Relaxed structures from a DFT study of N2 adsorbed on Ir(111) precovered with 2.9 PF3 per nm²

They can include metastable forms and reference structures, such as a clean host or a free molecule. Learned potentials proposed many of the starting structures, and made any amorphous part.

A slab (F9Ir96N2P3), relaxed in rev-vdW-DF2 with the first 64 atoms held:
110
Lattice="10.9144 0 0 -5.4572 9.4522 0 0 0 27.5" pbc="T T F"
Ir 1.364 0.788 6
Ir 4.093 0.788 6
Ir 6.822 0.788 6
Ir 9.55 0.788 6
Ir 0 3.151 6
Ir 2.729 3.151 6
Ir 5.457 3.151 6
Ir 8.186 3.151 6
Ir -1.364 5.514 6
Ir 1.364 5.514 6
Ir 4.093 5.514 6
Ir 6.822 5.514 6
Ir -2.729 7.877 6
Ir 0 7.877 6
Ir 2.729 7.877 6
Ir 5.457 7.877 6
Ir 0 0 8.228
Ir 2.729 0 8.228
Ir 5.457 0 8.228
Ir 8.186 0 8.228
Ir -1.364 2.363 8.228
Ir 1.364 2.363 8.228
Ir 4.093 2.363 8.228
Ir 6.822 2.363 8.228
Ir -2.729 4.726 8.228
Ir 0 4.726 8.228
Ir 2.729 4.726 8.228
Ir 5.457 4.726 8.228
Ir -4.093 7.089 8.228
Ir -1.364 7.089 8.228
Ir 1.364 7.089 8.228
Ir 4.093 7.089 8.228
Ir 0 1.575 10.456
Ir 2.729 1.575 10.456
Ir 5.457 1.575 10.456
Ir 8.186 1.575 10.456
Ir -1.364 3.938 10.456
Ir 1.364 3.938 10.456
Ir 4.093 3.938 10.456
Ir 6.822 3.938 10.456
Ir -2.729 6.301 10.456
Ir 0 6.301 10.456
Ir 2.729 6.301 10.456
Ir 5.457 6.301 10.456
Ir -4.093 8.665 10.456
Ir -1.364 8.665 10.456
Ir 1.364 8.665 10.456
Ir 4.093 8.665 10.456
Ir 1.364 0.788 12.684
Ir 4.093 0.788 12.684
Ir 6.822 0.788 12.684
Ir 9.55 0.788 12.684
Ir 0 3.151 12.684
Ir 2.729 3.151 12.684
Ir 5.457 3.151 12.684
Ir 8.186 3.151 12.684
Ir -1.364 5.514 12.684
Ir 1.364 5.514 12.684
Ir 4.093 5.514 12.684
Ir 6.822 5.514 12.684
Ir -2.729 7.877 12.684
Ir 0 7.877 12.684
Ir 2.729 7.877 12.684
Ir 5.457 7.877 12.684
Ir 0.006 0.009 14.91
Ir -1.354 2.357 14.905
Ir 1.359 2.352 14.91
Ir 4.095 2.361 14.893
Ir 6.827 2.371 14.914
Ir 0.005 4.724 14.89
Ir 2.733 4.734 14.906
Ir 5.467 4.72 14.911
Ir 8.182 4.718 14.915
Ir -4.09 7.089 14.893
Ir -1.357 7.099 14.907
Ir 1.375 7.083 14.906
Ir 4.087 7.081 14.905
Ir -2.719 9.447 14.906
Ir -0.005 9.44 14.907
Ir 2.732 9.449 14.89
Ir 8.189 1.546 17.065
Ir 2.754 1.584 17.067
Ir 5.463 1.571 17.057
Ir 1.37 3.933 17.061
Ir 4.091 3.912 17.065
Ir -1.338 3.951 17.061
Ir -2.721 6.302 17.062
Ir 0.004 6.275 17.064
Ir 5.48 6.316 17.062
Ir -4.092 8.64 17.065
Ir 1.386 8.675 17.066
Ir 4.096 8.659 17.061
Ir 0.006 1.571 17.299
Ir 6.83 3.935 17.256
Ir 2.737 6.295 17.303
Ir -1.356 8.66 17.303
N 6.835 3.926 19.182
P -0.011 1.584 19.454
P 2.773 6.278 19.457
P -1.35 8.653 19.456
F 10.554 0.263 20.23
F 4.79 0.387 20.23
F 1.303 1.96 20.232
F -0.996 2.549 20.21
F 1.805 5.315 20.235
F 4.105 5.899 20.203
F -0.661 7.465 20.221
F 2.452 7.601 20.243
F -2.718 8.643 20.231
N 6.838 3.919 20.3

A slab (F9Ir96N2P3), relaxed in rev-vdW-DF2 with the first 64 atoms held:
110
Lattice="10.9144 0 0 -5.4572 9.4522 0 0 0 27.5" pbc="T T F"
Ir 1.364 0.788 6
Ir 4.093 0.788 6
Ir 6.822 0.788 6
Ir 9.55 0.788 6
Ir 0 3.151 6
Ir 2.729 3.151 6
Ir 5.457 3.151 6
Ir 8.186 3.151 6
Ir -1.364 5.514 6
Ir 1.364 5.514 6
Ir 4.093 5.514 6
Ir 6.822 5.514 6
Ir -2.729 7.877 6
Ir 0 7.877 6
Ir 2.729 7.877 6
Ir 5.457 7.877 6
Ir 0 0 8.228
Ir 2.729 0 8.228
Ir 5.457 0 8.228
Ir 8.186 0 8.228
Ir -1.364 2.363 8.228
Ir 1.364 2.363 8.228
Ir 4.093 2.363 8.228
Ir 6.822 2.363 8.228
Ir -2.729 4.726 8.228
Ir 0 4.726 8.228
Ir 2.729 4.726 8.228
Ir 5.457 4.726 8.228
Ir -4.093 7.089 8.228
Ir -1.364 7.089 8.228
Ir 1.364 7.089 8.228
Ir 4.093 7.089 8.228
Ir 0 1.575 10.456
Ir 2.729 1.575 10.456
Ir 5.457 1.575 10.456
Ir 8.186 1.575 10.456
Ir -1.364 3.938 10.456
Ir 1.364 3.938 10.456
Ir 4.093 3.938 10.456
Ir 6.822 3.938 10.456
Ir -2.729 6.301 10.456
Ir 0 6.301 10.456
Ir 2.729 6.301 10.456
Ir 5.457 6.301 10.456
Ir -4.093 8.665 10.456
Ir -1.364 8.665 10.456
Ir 1.364 8.665 10.456
Ir 4.093 8.665 10.456
Ir 1.364 0.788 12.684
Ir 4.093 0.788 12.684
Ir 6.822 0.788 12.684
Ir 9.55 0.788 12.684
Ir 0 3.151 12.684
Ir 2.729 3.151 12.684
Ir 5.457 3.151 12.684
Ir 8.186 3.151 12.684
Ir -1.364 5.514 12.684
Ir 1.364 5.514 12.684
Ir 4.093 5.514 12.684
Ir 6.822 5.514 12.684
Ir -2.729 7.877 12.684
Ir 0 7.877 12.684
Ir 2.729 7.877 12.684
Ir 5.457 7.877 12.684
Ir -1.359 2.355 14.892
Ir 1.37 2.371 14.907
Ir 4.096 2.355 14.891
Ir 6.828 2.37 14.911
Ir 0.017 4.723 14.905
Ir 2.72 4.721 14.909
Ir 5.472 4.721 14.914
Ir 8.179 4.72 14.916
Ir -4.086 7.097 14.906
Ir -1.358 7.083 14.888
Ir 1.371 7.098 14.907
Ir 4.096 7.083 14.888
Ir -5.44 9.448 14.908
Ir -2.735 9.446 14.912
Ir 0.015 9.446 14.904
Ir 2.723 9.444 14.908
Ir -0.009 1.576 17.066
Ir 2.758 1.567 17.062
Ir 5.444 1.572 17.06
Ir 8.218 1.565 17.062
Ir -1.348 3.924 17.06
Ir 4.104 3.923 17.065
Ir -2.696 6.297 17.062
Ir -0.008 6.299 17.065
Ir 2.759 6.296 17.061
Ir 5.445 6.303 17.061
Ir -1.345 8.649 17.064
Ir 4.11 8.65 17.064
Ir 1.377 3.929 17.298
Ir 6.834 3.929 17.251
Ir -4.078 8.652 17.296
Ir 1.379 8.656 17.299
N 6.844 3.931 19.177
P 1.382 3.941 19.452
P -4.077 8.627 19.451
P 1.377 8.686 19.454
F 0.377 0.097 20.235
F 6.478 0.568 20.206
F 2.03 2.736 20.227
F 0.016 3.993 20.228
F 2.113 5.107 20.214
F 6.529 7.28 20.203
F 0.406 7.727 20.235
F 2.7 8.343 20.23
F -2.766 9.016 20.226
N 6.852 3.931 20.296

A slab (F9Ir96N2P3), relaxed in rev-vdW-DF2 with the first 64 atoms held:
110
Lattice="10.9144 0 0 -5.4572 9.4522 0 0 0 27.5" pbc="T T F"
Ir 1.364 0.788 6
Ir 4.093 0.788 6
Ir 6.822 0.788 6
Ir 9.55 0.788 6
Ir 0 3.151 6
Ir 2.729 3.151 6
Ir 5.457 3.151 6
Ir 8.186 3.151 6
Ir -1.364 5.514 6
Ir 1.364 5.514 6
Ir 4.093 5.514 6
Ir 6.822 5.514 6
Ir -2.729 7.877 6
Ir 0 7.877 6
Ir 2.729 7.877 6
Ir 5.457 7.877 6
Ir 0 0 8.228
Ir 2.729 0 8.228
Ir 5.457 0 8.228
Ir 8.186 0 8.228
Ir -1.364 2.363 8.228
Ir 1.364 2.363 8.228
Ir 4.093 2.363 8.228
Ir 6.822 2.363 8.228
Ir -2.729 4.726 8.228
Ir 0 4.726 8.228
Ir 2.729 4.726 8.228
Ir 5.457 4.726 8.228
Ir -4.093 7.089 8.228
Ir -1.364 7.089 8.228
Ir 1.364 7.089 8.228
Ir 4.093 7.089 8.228
Ir 0 1.575 10.456
Ir 2.729 1.575 10.456
Ir 5.457 1.575 10.456
Ir 8.186 1.575 10.456
Ir -1.364 3.938 10.456
Ir 1.364 3.938 10.456
Ir 4.093 3.938 10.456
Ir 6.822 3.938 10.456
Ir -2.729 6.301 10.456
Ir 0 6.301 10.456
Ir 2.729 6.301 10.456
Ir 5.457 6.301 10.456
Ir -4.093 8.665 10.456
Ir -1.364 8.665 10.456
Ir 1.364 8.665 10.456
Ir 4.093 8.665 10.456
Ir 1.364 0.788 12.684
Ir 4.093 0.788 12.684
Ir 6.822 0.788 12.684
Ir 9.55 0.788 12.684
Ir 0 3.151 12.684
Ir 2.729 3.151 12.684
Ir 5.457 3.151 12.684
Ir 8.186 3.151 12.684
Ir -1.364 5.514 12.684
Ir 1.364 5.514 12.684
Ir 4.093 5.514 12.684
Ir 6.822 5.514 12.684
Ir -2.729 7.877 12.684
Ir 0 7.877 12.684
Ir 2.729 7.877 12.684
Ir 5.457 7.877 12.684
Ir -1.359 2.359 14.882
Ir 1.367 2.369 14.912
Ir 4.096 2.36 14.882
Ir 6.825 2.369 14.917
Ir 0.01 4.723 14.909
Ir 2.723 4.72 14.91
Ir 5.465 4.721 14.919
Ir 8.182 4.72 14.917
Ir -4.088 7.088 14.882
Ir -1.36 7.096 14.909
Ir 1.369 7.086 14.881
Ir 4.095 7.097 14.909
Ir -2.721 9.447 14.913
Ir -0.004 9.444 14.908
Ir 2.737 9.446 14.909
Ir 5.454 9.446 14.912
Ir -0.001 1.578 17.067
Ir 2.75 1.569 17.065
Ir 5.455 1.576 17.062
Ir 8.206 1.567 17.065
Ir -1.35 3.925 17.06
Ir 4.103 3.924 17.066
Ir -2.729 6.306 17.067
Ir 0.02 6.294 17.064
Ir 2.728 6.304 17.066
Ir 5.476 6.298 17.061
Ir -4.082 8.65 17.065
Ir 1.375 8.651 17.063
Ir 1.378 3.93 17.305
Ir 6.835 3.93 17.264
Ir -1.35 8.655 17.305
Ir 4.106 8.656 17.305
N 6.842 3.926 19.185
P 1.373 3.933 19.457
P 4.102 8.646 19.457
P -1.332 8.655 19.457
F 4.84 0.377 20.219
F 10.273 0.36 20.232
F 2.028 2.73 20.228
F 0.002 3.968 20.224
F 2.087 5.104 20.225
F 4.756 7.438 20.221
F -0.661 7.454 20.219
F -2.696 8.679 20.238
F 2.73 8.677 20.224
N 6.848 3.922 20.304

A slab (F9Ir96N2P3), relaxed in rev-vdW-DF2 with the first 64 atoms held:
110
Lattice="10.9144 0 0 -5.4572 9.4522 0 0 0 27.5" pbc="T T F"
Ir 1.364 0.788 6
Ir 4.093 0.788 6
Ir 6.822 0.788 6
Ir 9.55 0.788 6
Ir 0 3.151 6
Ir 2.729 3.151 6
Ir 5.457 3.151 6
Ir 8.186 3.151 6
Ir -1.364 5.514 6
Ir 1.364 5.514 6
Ir 4.093 5.514 6
Ir 6.822 5.514 6
Ir -2.729 7.877 6
Ir 0 7.877 6
Ir 2.729 7.877 6
Ir 5.457 7.877 6
Ir 0 0 8.228
Ir 2.729 0 8.228
Ir 5.457 0 8.228
Ir 8.186 0 8.228
Ir -1.364 2.363 8.228
Ir 1.364 2.363 8.228
Ir 4.093 2.363 8.228
Ir 6.822 2.363 8.228
Ir -2.729 4.726 8.228
Ir 0 4.726 8.228
Ir 2.729 4.726 8.228
Ir 5.457 4.726 8.228
Ir -4.093 7.089 8.228
Ir -1.364 7.089 8.228
Ir 1.364 7.089 8.228
Ir 4.093 7.089 8.228
Ir 0 1.575 10.456
Ir 2.729 1.575 10.456
Ir 5.457 1.575 10.456
Ir 8.186 1.575 10.456
Ir -1.364 3.938 10.456
Ir 1.364 3.938 10.456
Ir 4.093 3.938 10.456
Ir 6.822 3.938 10.456
Ir -2.729 6.301 10.456
Ir 0 6.301 10.456
Ir 2.729 6.301 10.456
Ir 5.457 6.301 10.456
Ir -4.093 8.665 10.456
Ir -1.364 8.665 10.456
Ir 1.364 8.665 10.456
Ir 4.093 8.665 10.456
Ir 1.364 0.788 12.684
Ir 4.093 0.788 12.684
Ir 6.822 0.788 12.684
Ir 9.55 0.788 12.684
Ir 0 3.151 12.684
Ir 2.729 3.151 12.684
Ir 5.457 3.151 12.684
Ir 8.186 3.151 12.684
Ir -1.364 5.514 12.684
Ir 1.364 5.514 12.684
Ir 4.093 5.514 12.684
Ir 6.822 5.514 12.684
Ir -2.729 7.877 12.684
Ir 0 7.877 12.684
Ir 2.729 7.877 12.684
Ir 5.457 7.877 12.684
Ir -1.357 2.359 14.883
Ir 1.369 2.368 14.912
Ir 4.098 2.359 14.882
Ir 6.826 2.368 14.917
Ir 0.011 4.721 14.91
Ir 2.724 4.72 14.909
Ir 5.466 4.721 14.919
Ir 8.184 4.719 14.917
Ir -4.087 7.087 14.882
Ir -1.358 7.096 14.909
Ir 1.371 7.086 14.882
Ir 4.096 7.096 14.911
Ir -2.72 9.447 14.913
Ir -0.003 9.444 14.91
Ir 2.738 9.445 14.91
Ir 5.455 9.446 14.912
Ir -0.002 1.574 17.068
Ir 2.749 1.572 17.066
Ir 5.455 1.573 17.067
Ir 8.207 1.569 17.061
Ir -1.345 3.924 17.066
Ir 4.107 3.923 17.061
Ir -2.728 6.303 17.063
Ir 0.019 6.298 17.064
Ir 2.728 6.299 17.067
Ir 5.476 6.299 17.066
Ir -4.075 8.649 17.066
Ir 1.382 8.65 17.065
Ir 1.379 3.93 17.306
Ir 6.837 3.929 17.264
Ir -1.348 8.656 17.307
Ir 4.109 8.655 17.307
N 6.842 3.927 19.185
P 1.387 3.929 19.459
P -1.349 8.649 19.459
P 4.108 8.661 19.459
F 3.368 0.348 20.233
F 8.82 0.359 20.227
F 0.771 2.705 20.229
F 2.758 4.005 20.223
F 0.639 5.076 20.232
F -1.975 7.428 20.224
F 3.484 7.44 20.23
F 0.022 8.713 20.228
F 5.477 8.732 20.228
N 6.846 3.925 20.304
